amorphous In-Ga-O with In:Ga = 1:1, In atom (bonded to 6 O; 2.90 Å from the defect) at an O vacancy with one H 2.4 Å away (charge -1; as H on metal; the missing O was bonded to 1 In and 2 Ga; the metals nearest to the vacant site are Ga at 1.3 Å, In at 1.9 Å, Ga at 2.2 Å, Ga at 3.6 Å and In at 3.6 Å)
functional: LAK on r²SCAN geometries
remark: such values missed their lab check, which had only other elements; a learned potential made the glass; metals trap two of the electrons, and in HSE06 such forms are almost never as stable as charge +1
quadrupole coupling C_Q of ¹¹⁵In: 191 MHz

amorphous In-Ga-Zn-O (In:Ga:Zn = 3:2:1), In atom (bonded to 5 O; to 6 O without the defect; 2.70 Å from the defect) at an O vacancy holding one H (charge -1; as H on metal; the missing O was bonded to 4 In; nearest metals In at 1.9 Å, In at 2.1 Å, In at 2.4 Å, In at 2.9 Å and Ga at 3.5 Å)
functional: HSE06 on r²SCAN geometries
remark: such values missed their lab check, which had only other elements; a learned potential made the glass; it may ionize in a larger cell; metals trap two of the electrons, and in HSE06 such forms are almost never as stable as charge +1
quadrupole coupling C_Q of ¹¹⁵In: 451 MHz

amorphous In-Ga-Zn-O (In:Ga:Zn = 1:3:2), In atom (bonded to 6 O at 2.17 to 2.32 Å), pristine, quenched model 6
functional: HSE06 on r²SCAN geometries
remark: such values missed their lab check, which had only other elements; a learned potential made the glass
quadrupole coupling C_Q of ¹¹⁵In: -86 MHz

amorphous In-Ga oxide (In:Ga = 1:5), In atom (bonded to 6 O; 2.36 Å from the defect) at an O vacancy (charge +2; the missing O was bonded to 1 In and 2 Ga; nearest metals Ga at 2.1 Å, Ga at 2.3 Å, In at 2.4 Å, Ga at 3.1 Å and Ga at 3.2 Å)
functional: DFT-r2SCAN
remark: such values missed their lab check, which had only other elements; a learned potential made the glass; includes a lasting rearrangement of the glass
quadrupole coupling C_Q of ¹¹⁵In: 288 MHz
field-gradient asymmetry η: 0.50

amorphous In-Ga-Zn-O (In:Ga:Zn = 1:2:1), In atom (bonded to 6 O; 2.63 Å from the defect) at interstitial H (charge -1; as a hydroxyl; nearest metals In at 2.6 Å, In at 2.6 Å, Ga at 2.7 Å, Ga at 2.8 Å and Ga at 3.0 Å)
functional: HSE06 on r²SCAN geometries
remark: such values missed their lab check, which had only other elements; a learned potential made the glass; metals trap two of the electrons, and in HSE06 such forms are almost never as stable as charge +1; includes a lasting rearrangement of the glass
quadrupole coupling C_Q of ¹¹⁵In: -173 MHz

amorphous In-Zn-O with In:Zn = 1:2, In atom (bonded to 6 O; 3.68 Å from the defect) at interstitial H (charge -1; as H on metal; nearest metals Zn at 1.6 Å, Zn at 1.8 Å, Zn at 2.5 Å, In at 2.9 Å and Zn at 3.3 Å)
functional: DFT-r2SCAN
remark: such values missed their lab check, which had only other elements; a learned potential made the glass; usually not the lowest form at this charge
quadrupole coupling C_Q of ¹¹⁵In: -146 MHz
field-gradient asymmetry η: 0.34

amorphous In-Ga-O with In:Ga = 1:2, In atom (bonded to 5 O at 2.10 to 2.26 Å), pristine, quenched model 6
functional: DFT-r2SCAN
remark: such values missed their lab check, which had only other elements; a learned potential made the glass; the sign means little, as η is near 1
quadrupole coupling C_Q of ¹¹⁵In: -223 MHz
field-gradient asymmetry η: 0.90

amorphous In-Ga-Zn-O (In:Ga:Zn = 4:1:1), In atom (with a share of the trapped electrons; neighbours O at 2.06, 2.10, 2.15 and 2.35 Å; nearest metal In at 2.97 Å; 1.94 Å from the defect) at an O vacancy (charge 0; the missing O was bonded to 4 In; nearest metals In at 1.6 Å, In at 1.9 Å, In at 2.0 Å, In at 2.7 Å and In at 3.6 Å)
functional: HSE06 on r²SCAN geometries
remark: such values missed their lab check, which had only other elements; a learned potential made the glass
quadrupole coupling C_Q of ¹¹⁵In: 138 MHz
field-gradient asymmetry η: 0.44

amorphous In-Ga-O with In:Ga = 3:1, In atom (bonded to 6 O; 2.54 Å from the defect) at interstitial H (charge +1; as a hydroxyl; nearest metals In at 2.5 Å, In at 2.7 Å, In at 2.9 Å, In at 3.0 Å and In at 3.1 Å)
functional: DFT-r2SCAN
remark: such values missed their lab check, which had only other elements; a learned potential made the glass
quadrupole coupling C_Q of ¹¹⁵In: -136 MHz
field-gradient asymmetry η: 0.72

amorphous In-Zn oxide (In:Zn = 2:1), In atom (bonded to 4 O at 2.05 to 2.12 Å), defect-free, quenched sample 8
functional: HSE06 on r²SCAN geometries
remark: such values missed their lab check, which had only other elements; a learned potential made the glass
quadrupole coupling C_Q of ¹¹⁵In: 240 MHz

amorphous In-Zn oxide (In:Zn = 5:1), In atom (bonded to 5 O at 2.05 to 2.30 Å), defect-free, quenched sample 3
functional: DFT-r2SCAN
remark: such values missed their lab check, which had only other elements; a learned potential made the glass
quadrupole coupling C_Q of ¹¹⁵In: -197 MHz
field-gradient asymmetry η: 0.54

amorphous In-Ga-O with In:Ga = 2:1, In atom (bonded to 5 O; to 6 O without the defect; 2.52 Å from the defect) at an O vacancy (charge +2; the missing O was bonded to 2 In and 1 Ga; nearest metals Ga at 2.0 Å, In at 2.0 Å, In at 2.5 Å, In at 3.4 Å and In at 3.4 Å)
functional: DFT-r2SCAN
remark: such values missed their lab check, which had only other elements; a learned potential made the glass
quadrupole coupling C_Q of ¹¹⁵In: 285 MHz
field-gradient asymmetry η: 0.76

amorphous In-Ga-Zn-O (In:Ga:Zn = 2:3:1), In atom (bonded to 5 O; 3.46 Å from the defect) at an O vacancy holding one H (charge +1; as H on metal; the missing O was bonded to 1 In, 2 Ga and 1 Zn; nearest metals Ga at 1.8 Å, Zn at 2.2 Å, In at 2.4 Å, Ga at 3.1 Å and Zn at 3.5 Å)
functional: HSE06 on r²SCAN geometries
remark: such values missed their lab check, which had only other elements; a learned potential made the glass; includes a lasting rearrangement of the glass; the sign means little, as η is near 1
quadrupole coupling C_Q of ¹¹⁵In: -129 MHz

amorphous In-Ga-Zn-O (In:Ga:Zn = 3:1:2), In atom (neighbours O at 2.10, 2.20, 2.23, 2.24 and 2.25 Å; H at 1.96 Å; nearest metal Zn at 3.08 Å; 1.96 Å from the defect) at an O vacancy with one H 4.4 Å away (charge -1; as H on metal; the missing O was bonded to 3 In; the metals nearest to the vacant site are In at 1.5 Å, In at 2.2 Å, Ga at 2.5 Å, In at 2.7 Å and In at 3.5 Å)
functional: LAK on r²SCAN geometries
remark: such values missed their lab check, which had only other elements; a learned potential made the glass; it may ionize in a larger cell; metals trap two of the electrons, and in HSE06 such forms are almost never as stable as charge +1; includes a lasting rearrangement of the glass
quadrupole coupling C_Q of ¹¹⁵In: -154 MHz
field-gradient asymmetry η: 0.41

In2O3 (amorphous), In atom (bonded to 6 O; 2.65 Å from the defect) at interstitial H (charge +1; as a hydroxyl; nearest metals In at 2.5 Å, In at 2.6 Å, In at 2.6 Å, In at 3.0 Å and In at 3.4 Å)
functional: LAK on r²SCAN geometries
remark: such values missed their lab check, which had only other elements; a learned potential made the glass
quadrupole coupling C_Q of ¹¹⁵In: -119 MHz

amorphous In-Ga-Zn-O (In:Ga:Zn = 2:1:3), In atom (bonded to 4 O; to 5 O without the defect; 2.53 Å from the defect) at an O vacancy with two H 3.6 and 3.9 Å away (charge +2; as one H on metal and a hydroxyl; the missing O was bonded to 1 In and 3 Zn; the metals nearest to the vacant site are Zn at 1.7 Å, Zn at 2.2 Å, Zn at 2.2 Å, In at 2.5 Å and Zn at 3.0 Å)
functional: HSE06 on r²SCAN geometries
remark: such values missed their lab check, which had only other elements; a learned potential made the glass
quadrupole coupling C_Q of ¹¹⁵In: 458 MHz

amorphous In-Ga-Zn-O (In:Ga:Zn = 5:1:6), In atom (neighbours O at 1.99, 2.09, 2.12 and 2.49 Å; H at 1.77 Å; nearest metal Zn at 2.94 Å; 1.77 Å from the defect) at an O vacancy holding one H (charge +1; as H on metal; the missing O was bonded to 2 In and 2 Zn; nearest metals In at 1.8 Å, In at 2.1 Å, Zn at 2.4 Å, Zn at 2.7 Å and Zn at 2.9 Å)
functional: DFT-r2SCAN
remark: such values missed their lab check, which had only other elements; a learned potential made the glass; includes a lasting rearrangement of the glass; the sign means little, as η is near 1
quadrupole coupling C_Q of ¹¹⁵In: -332 MHz
field-gradient asymmetry η: 0.88

amorphous In-Zn-O with In:Zn = 1:1, In atom (with a share of the trapped electrons; neighbours O at 2.08, 2.09 and 2.10 Å; nearest metal Zn at 2.60 Å; 1.22 Å from the defect) at an O vacancy (charge 0; the missing O was bonded to 1 In and 2 Zn; nearest metals In at 1.2 Å, Zn at 1.8 Å, Zn at 1.8 Å, In at 3.4 Å and Zn at 3.5 Å)
functional: HSE06 on r²SCAN geometries
remark: such values missed their lab check, which had only other elements; a learned potential made the glass
quadrupole coupling C_Q of ¹¹⁵In: 95 MHz
field-gradient asymmetry η: 0.62

low-density non-crystalline InGaZnO4 (mass density 5.53 g/cm³), In atom (bonded to 5 O; to 6 O without the defect; 2.65 Å from the defect) at an O vacancy with one H 2.7 Å away (charge -1; as H on metal; the missing O was bonded to 1 Ga and 2 Zn; the metals nearest to the vacant site are Ga at 1.4 Å, Zn at 1.8 Å, Ga at 2.9 Å, Zn at 3.4 Å and Ga at 3.7 Å)
functional: LAK on r²SCAN geometries
remark: such values missed their lab check, which had only other elements; a learned potential made the glass; metals trap two of the electrons, and in HSE06 such forms are almost never as stable as charge +1
quadrupole coupling C_Q of ¹¹⁵In: -299 MHz

amorphous In-Ga-Zn-O (In:Ga:Zn = 3:1:1), In atom (bonded to 5 O at 2.02 to 2.24 Å), pristine, quenched model 7
functional: DFT-r2SCAN
remark: such values missed their lab check, which had only other elements; a learned potential made the glass
quadrupole coupling C_Q of ¹¹⁵In: -344 MHz
field-gradient asymmetry η: 0.21

amorphous In-Ga-Zn-O (In:Ga:Zn = 1:3:6), In atom (bonded to 5 O and 1 H; to 6 O without the defect; 1.94 Å from the defect) at an O vacancy holding one H (charge -1; as H on metal; the missing O was bonded to 3 In and 1 Zn; nearest metals In at 2.1 Å, Zn at 2.3 Å, In at 2.4 Å, In at 2.4 Å and In at 3.1 Å)
functional: HSE06 on r²SCAN geometries
remark: such values missed their lab check, which had only other elements; a learned potential made the glass; it may ionize in a larger cell; metals trap two of the electrons, and in HSE06 such forms are almost never as stable as charge +1
quadrupole coupling C_Q of ¹¹⁵In: 256 MHz

amorphous In-Ga-Zn-O (In:Ga:Zn = 1:4:1), In atom (with a share of the trapped electrons; neighbours O at 2.08, 2.12, 2.18, 2.54 and 2.60 Å; nearest metal Ga at 3.01 Å; 1.94 Å from the defect) at an O vacancy (charge 0; the missing O was bonded to 1 In and 2 Ga; nearest metals Ga at 1.3 Å, In at 1.9 Å, Ga at 2.0 Å, Zn at 3.3 Å and Ga at 3.4 Å)
functional: HSE06 on r²SCAN geometries
remark: such values missed their lab check, which had only other elements; a learned potential made the glass
quadrupole coupling C_Q of ¹¹⁵In: -168 MHz
field-gradient asymmetry η: 0.80

amorphous In-Ga-Zn-O (In:Ga:Zn = 10:1:1), In atom (bonded to 6 O at 2.06 to 2.61 Å), pristine, quenched model 5
functional: HSE06 on r²SCAN geometries
remark: such values missed their lab check, which had only other elements; a learned potential made the glass
quadrupole coupling C_Q of ¹¹⁵In: 263 MHz

amorphous In-Ga-Zn-O (In:Ga:Zn = 5:1:3), In atom (bonded to 5 O; 3.66 Å from the defect) at interstitial H (charge -1; as H on metal; nearest metals In at 1.8 Å, In at 1.9 Å, Zn at 2.7 Å, Zn at 3.4 Å and In at 3.4 Å)
functional: HSE06 on r²SCAN geometries
remark: such values missed their lab check, which had only other elements; a learned potential made the glass; usually not the lowest form at this charge; includes a lasting rearrangement of the glass
quadrupole coupling C_Q of ¹¹⁵In: -194 MHz